Computed values

## ZrB2 (P6/mmm), AlB2-type structure, in shear on (0001) along [2-1-10], other stresses relaxed
DFT (r2SCAN) results
Zr-B bond length (most elongated bond of this type) under a shear strain of 0%: 2.549 angstrom
Zr-B bond length (most elongated bond of this type) under a shear strain of 1.4%: 2.565 angstrom
Zr-B bond length (most elongated bond of this type) under a shear strain of 3.5%: 2.590 angstrom
Zr-B bond length (most elongated bond of this type) under a shear strain of 7%: 2.636 angstrom
Zr-B bond length (most elongated bond of this type) under a shear strain of 10.5%: 2.686 angstrom
Zr-B bond length (most elongated bond of this type) under a shear strain of 14%: 2.740 angstrom